Simulation summary

The (100) surface of Fe2Pt2Pd5 (space group C2/m) (8.2 Å film) was studied in r²SCAN, where its magnetic moment equals 1.06 μB/atom.
An ultrathin sheet of CuSO<sub>4</sub> (space group No. 11) (1 layer thick) was studied in r²SCAN+D3(BJ) (remark: not the ground state), where its magnetic moment equals 0.17 μB/atom.